Simulation summary

In3(BF4)2 (R-3m) was studied in DFT-r2SCAN, where its plasma energy equals 2.20 eV, its square root of the mean-square Fermi velocity equals 4.49 ×10⁵ m/s, its λ × ρ0 equals 48.8 ×10⁻¹⁶ Ω m², its smallest intraband plasma frequency equals 0.01 eV, its maximum plasma frequency equals 2.69 eV and its product of resistivity and electron mean free path along the most favourable axis equals 32.6 ×10⁻¹⁶ Ω m².
Cs4Ag2AsP (Amm2) was studied in r²SCAN+rVV10 shifted to the HSE06 gap, where its index of refraction for a-polarized light (589 nm) equals 3.41, its refractive index at 589 nm for light polarized along b equals 2.60 and its refractive index for 589 nm light polarised parallel to the c-axis equals 3.45.